[PBE] rutile germanium(IV) oxide, neutral Ge-site vacancy, -2% biaxial strain in the (001) plane, 24-atom supercell (remark: doubtful: the moment doesn't fit the electron count, so bands are partly filled on this k-mesh): total magnetization of the cell = 3.797 μB, maximum spin magnetic moment on a single atom = 0.532 μB
[PBEsol] dilithium manganese silicate (Li2MnSiO4) [Fmm2], neutral Si antisite on the Mn site, 32-atom simulation cell: total magnetization of the cell = 5 μB, maximum spin magnetic moment on a single atom = 4.357 μB
[r²SCAN+D3(BJ)] C, P substituting for C in a sheet, 1 in 32: total magnetization of the cell = 1 μB, maximum spin magnetic moment on a single atom = 0.122 μB
[PBE] Ge1 O6 Sn1 Zn2 [R3], neutral Sn-site vacancy, 40-atom simulation cell: total magnetization of the cell = 4 μB, maximum spin magnetic moment on a single atom = 0.335 μB
[HSE06] Hf1 Se6 Sn1 Zr1 [P3m1], Sb substituting for Se (site 1 of 6), sublattice concentration 1/24 (remark: doubtful): total magnetization of the cell = 1 μB
[WC] ordered CdSe0.4Te0.6 [Cm], Ag substituting for Cd (site 3 of 5), sublattice concentration 1/15 (remark: doubtful): total magnetization of the cell = 0.487 μB, maximum spin magnetic moment on a single atom = 0.084 μB
[TPSS] calcite-type ScBO3 [R-3c], N substituting for O, 16.7% N: total magnetization of the cell = 1 μB, maximum spin magnetic moment on a single atom = 0.417 μB
[LDA] Br6 Ge2 Mg1 [P-3m1], Ga substituting for Ge, sublattice concentration 1/8 (remark: doubtful: the moment doesn't fit the electron count, so bands are partly filled on this k-mesh): total magnetization of the cell = 0.578 μB, maximum spin magnetic moment on a single atom = 0.157 μB
[PBE] Al1 B1 N2 [P3m1], Zn substituting for Al, sublattice concentration 1/9 (remark: doubtful: the moment doesn't fit the electron count, so bands are partly filled on this k-mesh): total magnetization of the cell = 0.778 μB, maximum spin magnetic moment on a single atom = 0.155 μB
[PBEsol] ordered MgS0.5Te0.5 [P3m1], neutral Mg-site vacancy (next to 1 S and 3 Te), 36-atom simulation cell (remark: doubtful): total magnetization of the cell = 0.194 μB, maximum spin magnetic moment on a single atom = 0.027 μB
[PBE] Al3 Ga2 In1 N6 [P1], neutral N-site vacancy (site 4 of 6), 36-atom simulation cell (remark: doubtful: the moment doesn't fit the electron count, so bands are partly filled on this k-mesh): total magnetization of the cell = 0.564 μB, maximum spin magnetic moment on a single atom = 0.041 μB
[r²SCAN+D3(BJ)] Al2 As5 B2 Ga1 [Imm2], neutral As-site vacancy (next to 2 B and 2 Ga), 50-atom simulation cell: total magnetization of the cell = 1 μB, maximum spin magnetic moment on a single atom = 0.194 μB